Q: What does r²SCAN give for InZnHf$_{6}$ (space group P4/mmm, No. 123)?
A: The zinc electric field gradient (V$_{zz}$) is -0.35 ×10²¹ V/m², the (V$_{xx}$ − V$_{yy}$)/V$_{zz}$ at the Zn site is 0.00, the magnitude of C$_{Q}$(Zn) is 1.03 MHz, the maximum zinc nuclear quadrupole resonance (NQR) frequency is 0.310 MHz, the indium electric field gradient (V$_{zz}$) is 0.84 ×10²¹ V/m² and the (V$_{xx}$ − V$_{yy}$)/V$_{zz}$ at the In site is 0.00.

Q: What does r²SCAN give for In$_{2}$Pt$_{9}$Zr (space group P4/mmm, No. 123)?
A: The zirconium electric field gradient (V$_{zz}$) is -0.59 ×10²¹ V/m², the (V$_{xx}$ − V$_{yy}$)/V$_{zz}$ at the Zr site is 0.00, the magnitude of C$_{Q}$(Zr) is 2.53 MHz, the maximum zirconium nuclear quadrupole resonance (NQR) frequency is 0.758 MHz, the indium electric field gradient (V$_{zz}$) is 0.72 ×10²¹ V/m² and the (V$_{xx}$ − V$_{yy}$)/V$_{zz}$ at the In site is 0.00.